non-crystalline InGaZnO$_{4}$, O atom (bonded to 1 In and 2 Ga; to 1 In, 2 Ga and 1 Zn without the defect; 2.85 Å from the defect) at an O vacancy holding one H (charge -1; as H on metal; the missing O was bonded to 1 In, 1 Ga and 2 Zn; nearest metals Ga at 2.0 Å, In at 2.1 Å, Zn at 2.3 Å, Zn at 2.4 Å and In at 3.6 Å) | r2SCAN (remark: not checked against measurements; a learned potential made the glass; it may ionize in a larger cell; metals trap two of the electrons, and in HSE06 such forms are almost never as stable as charge +1; without the cell's charged background, about 0.2 eV higher per unit of positive charge; with the core hole its sign may differ) | initial-state O 1s binding energy relative to the average for oxygen in the defect-free film: 0.15 eV | O 1s BE shift (initial state only, same atom, defective minus pristine): -0.25 eV